MS-PBEl gives tetragonal LaAuO (#129) (remark: doubtful: it includes the strain energy of another functional's geometry) a formation energy of -2.21 eV/atom. r²SCAN gives a neutral Zn vacancy defect (Vac_{Zn}) in tetragonal CaPt2ZnSi (#129) (30 atoms/cell) a DOS within ~0.4 eV of E_F of 0.426 states/eV per atom. HSE06 gives Rh on the Ti site (Rh_{Ti}) (3-fold site) in ε-TiO (1/18 substitution) a DOS within ~0.4 eV of E_F of 0.165 states/eV per atom. LDA gives the (100) surface of Ta3NbP4 (Imm2) (4.9 Å film) (remark: doubtful: it includes the strain energy of another functional's geometry) a surface formation energy of 2.76 J/m². r²SCAN predicts that tetragonal TaPd5Zn4(110) surface (#123) (8.0 Å thick film) has a vacuum work function of 4.47 eV. r2SCAN+rVV10 gives Li on the Cu site (Li_{Cu}) in monoclinic Ti5CuSb2 (#15) (1/4 substitution) a substitution energy E_sub of 1.30 eV. r²SCAN gives Cu on the Ni site (Cu_{Ni}) in hexagonal SrNi2Ge (#194) (1/16 substitution) a DOS within ~0.4 eV of E_F of 0.560 states/eV per atom. AM05 gives Sn on the In site (Sn_{In}) (4-fold site) in orthorhombic ScIn2S4 (#74) (1/8 substitution) a substitution energy E_sub of 0.27 eV. PET-OMat-S (machine-learned potential) gives Ir substituting for Rh in Sc4Rh2CoZn (R-3m) (1 in 8) a substitution energy E_sub of -0.24 eV. LDA gives monoclinic AgAsO3(110) surface (#12) (4.1 Å thick film) an E_vac − E_VBM of 6.55 eV. HSE06 gives the (0001) surface of Co3Ni3Cu (P63/m) (10.0 Å film) (remark: doubtful: it includes the strain energy of another functional's geometry) a surface formation energy of 1.44 J/m². HSE06 gives Sn substituting for S (site 8 of 8) in ZnS (P3m1) (1 in 24) (remark: doubtful: the moment doesn't fit the electron count, so bands are partly filled on this k-mesh) a theoretical largest E_g near the Fermi energy of 0.946 eV, a theoretical E_gap (HOMO-LUMO) of 0.000 eV, a net spin magnetisation per cell of 1 Bohr magnetons and a maximum spin magnetic moment on a single atom of 0.306 Bohr magnetons. Experimentally, undoped ZnS (sphalerite, F-43m) has a band gap of 3.6 eV.